baddeleyite-type hafnium oxide, substitutional tungsten impurity at the hafnium site paired with the hafnium vacancy, charge -3, spin 1/2, about C1 symmetry, nucleus: O with 1 W at 1.96 Å and 2 Hf at 2.09 to 2.15 Å, 1.96 Å from the atom with the most spin by r²SCAN on HSE06 geometries (remark: in a test radical the isotropic part was over 25% off the all-electron value) => isotropic ¹⁷O hyperfine coupling a -4.54 MHz, axial ¹⁷O hyperfine coupling b (A∥ = a + 2b) -5.42 MHz
sapphire (alumina), substitutional carbon impurity at the aluminum site paired with a substitutional zirconium impurity at the aluminum site, charge -1, spin 1/2, about C1 symmetry, nucleus: O with 3 Al at 1.78 to 1.92 Å and 1 Zr at 2.82 Å, 2.7 Å from the atom with the most spin by DD-PBE0 on HSE06 geometries (remark: this charge is never the stable one) => isotropic ¹⁷O hyperfine coupling a -3.68 MHz, axial ¹⁷O hyperfine coupling b (A∥ = a + 2b) -1.50 MHz, quadrupole coupling eQVzz/h of ¹⁷O 2.56 MHz, net spin on the atom (in its Voronoi cell) 0.007 electrons